Computed values

With AFQMC on cohesion (with the RPA's size correction), we obtain for Hg1 Mo1 O4 (I4₁/a, No. 88) an AFQMC atomization energy per atom of 4.48 eV atom⁻¹ and a fraction of the cohesive energy due to electron correlation of 63.9 %. With AFQMC on cohesion (with the RPA's size correction), we obtain for zircon-type ZrSiO₄ an AFQMC atomization energy per atom of 7.12 eV atom⁻¹ and a fraction of the cohesive energy due to electron correlation of 30 %. With AFQMC on cohesion (with the RPA's size correction), we obtain for NaAlO2 (Fd-3m) an AFQMC atomization energy per atom of 5.11 eV atom⁻¹ and a fraction of the cohesive energy due to electron correlation of 31 %. With AFQMC on cohesion (with the RPA's size correction), we obtain for Be1 Cd1 N4 Si2 (I-4, No. 82) an AFQMC atomization energy per atom of 5.111 eV atom⁻¹ and a fraction of the cohesive energy due to electron correlation of 41 %. Calculations on F6 Li1 Rh1 Sr1 (P312, No. 149) with AFQMC on cohesion (with the RPA's size correction) yield an AFQMC atomization energy per atom of 4.46 eV atom⁻¹ and a fraction of the cohesive energy due to electron correlation of 31 %. With AFQMC on cohesion (with the RPA's size correction), we obtain for Ba1 Ca2 Cl6 (P-31m, No. 162) an AFQMC atomization energy per atom of 4.323 eV atom⁻¹ and a fraction of the cohesive energy due to electron correlation of 20 %. Calculations on ZnAlON (Pmc21) with AFQMC on cohesion (with the RPA's size correction) yield an AFQMC atomization energy per atom of 4.872 eV atom⁻¹ and a fraction of the cohesive energy due to electron correlation of 36 %. Calculations on zinc-blende CdS (F-43m) with AFQMC on cohesion (with the RPA's size correction) yield an AFQMC atomization energy per atom of 2.871 eV atom⁻¹ and a fraction of the cohesive energy due to electron correlation of 39 %. Experiment gives CdS (P63mc) a cohesive energy of 2.84 eV per atom (heats of formation). With AFQMC on cohesion (with the RPA's size correction), we obtain for chalcopyrite BeSiAs₂ an AFQMC atomization energy per atom of 3.85 eV atom⁻¹ and a fraction of the cohesive energy due to electron correlation of 42.8 %. Calculations on Ag1 Cs3 F6 (I4/mmm, No. 139) with AFQMC on cohesion (with the RPA's size correction) yield an AFQMC atomization energy per atom of 3.24 eV atom⁻¹ and a fraction of the cohesive energy due to electron correlation of 42.8 %. Calculations on rock-salt CaO (Fm-3m) with AFQMC on cohesion (with the RPA's size correction) yield an AFQMC atomization energy per atom of 5.52 eV atom⁻¹ and a fraction of the cohesive energy due to electron correlation of 33 %. In the lab, it shows a cohesive energy of 1062 kJ/mol (heats of formation). With AFQMC on cohesion (with the RPA's size correction), we obtain for LiAl5S8 (F-43m) an AFQMC atomization energy per atom of 4.51 eV atom⁻¹ and a fraction of the cohesive energy due to electron correlation of 35.9 %. With AFQMC on cohesion (with the RPA's size correction), we obtain for Cs2LiSb (Cmcm) an AFQMC atomization energy per atom of 2.07 eV atom⁻¹ and a fraction of the cohesive energy due to electron correlation of 52 %. Calculations on Bi1 O2 Rb1 (C2/c, No. 15) with AFQMC on cohesion (with the RPA's size correction) yield an AFQMC atomization energy per atom of 3.679 eV atom⁻¹ and a fraction of the cohesive energy due to electron correlation of 59 %. Calculations on As2 K4 Zn1 (R-3m, No. 166) with AFQMC on cohesion (with the RPA's size correction) yield an AFQMC atomization energy per atom of 2.04 eV atom⁻¹ and a fraction of the cohesive energy due to electron correlation of 50.9 %. With AFQMC on cohesion (with the RPA's size correction), we obtain for dolomite-type BaTi(BO3)2 (R-3) an AFQMC atomization energy per atom of 6.54 eV atom⁻¹ and a fraction of the cohesive energy due to electron correlation of 31 %. With AFQMC on cohesion (with the RPA's size correction), we obtain for TlBiTe2 (R-3m) an AFQMC atomization energy per atom of 2.78 eV atom⁻¹ and a fraction of the cohesive energy due to electron correlation of 74.3 %. With AFQMC on cohesion (with the RPA's size correction), we obtain for tetragonal SrSnO₃ an AFQMC atomization energy per atom of 5.18 eV atom⁻¹ and a fraction of the cohesive energy due to electron correlation of 39.7 %. With AFQMC on cohesion (with the RPA's size correction), we obtain for F6 Mg2 Pb1 (P4/mmm, No. 123) an AFQMC atomization energy per atom of 4.634 eV atom⁻¹ and a fraction of the cohesive energy due to electron correlation of 28 %. With AFQMC on cohesion (with the RPA's size correction), we obtain for B3 Ba4 K1 N6 (Im-3m, No. 229) an AFQMC atomization energy per atom of 5.09 eV atom⁻¹ and a fraction of the cohesive energy due to electron correlation of 38 %. With AFQMC on cohesion (with the RPA's size correction), we obtain for As1 S1 Si1 (C2/m, No. 12) an AFQMC atomization energy per atom of 3.973 eV atom⁻¹ and a fraction of the cohesive energy due to electron correlation of 48 %. With AFQMC on cohesion (with the RPA's size correction), we obtain for Ba1 Mg1 O2 (P3₁21, No. 152) an AFQMC atomization energy per atom of 5.081 eV atom⁻¹ and a fraction of the cohesive energy due to electron correlation of 35 %. Calculations on In1 Sc1 Se2 (R-3m, No. 166) with AFQMC on cohesion (with the RPA's size correction) yield an AFQMC atomization energy per atom of 4.30 eV atom⁻¹ and a fraction of the cohesive energy due to electron correlation of 41 %. With AFQMC on cohesion (with the RPA's size correction), we obtain for Mg1 N2 Sn1 (Pna2₁, No. 33) an AFQMC atomization energy per atom of 4.20 eV atom⁻¹ and a fraction of the cohesive energy due to electron correlation of 50.3 %. With AFQMC on cohesion (with the RPA's size correction), we obtain for LiCaP (P-6m2) an AFQMC atomization energy per atom of 3.30 eV atom⁻¹ and a fraction of the cohesive energy due to electron correlation of 39 %. Calculations on α-B₆O with AFQMC on cohesion (with the RPA's size correction) yield an AFQMC atomization energy per atom of 6.28 eV atom⁻¹ and a fraction of the cohesive energy due to electron correlation of 26 %. Calculations on Ga1 O3 Si1 (P-31m, No. 162) with AFQMC on cohesion (with the RPA's size correction) yield an AFQMC atomization energy per atom of 5.69 eV atom⁻¹ and a fraction of the cohesive energy due to electron correlation of 34 %. With AFQMC on cohesion (with the RPA's size correction), we obtain for rock salt BaTe (Fm-3m, No. 225) an AFQMC atomization energy per atom of 4.23 eV atom⁻¹ and a fraction of the cohesive energy due to electron correlation of 28 %. When BaTe (Fm-3m) is measured, the cohesive energy is 707 kJ/mol (heats of formation). With AFQMC on cohesion (with the RPA's size correction), we obtain for N2 W1 (P6₄22, No. 181) an AFQMC atomization energy per atom of 6.22 eV atom⁻¹ and a fraction of the cohesive energy due to electron correlation of 59 %. Calculations on anti-K2NiF4-type Ca₄Bi₂O with AFQMC on cohesion (with the RPA's size correction) yield an AFQMC atomization energy per atom of 3.822 eV atom⁻¹ and a fraction of the cohesive energy due to electron correlation of 39 %. Calculations on Ba2AgO2Cl (R-3m) with AFQMC on cohesion (with the RPA's size correction) yield an AFQMC atomization energy per atom of 4.50 eV atom⁻¹ and a fraction of the cohesive energy due to electron correlation of 38 %. With AFQMC on cohesion (with the RPA's size correction), we obtain for Be2C (Fm-3m) an AFQMC atomization energy per atom of 5.18 eV atom⁻¹ and a fraction of the cohesive energy due to electron correlation of 26 %. When Be2C (Fm-3m) is measured, the cohesive energy is 5.12 eV per atom (cubic, atomization energy from thermochemical data at 298 K).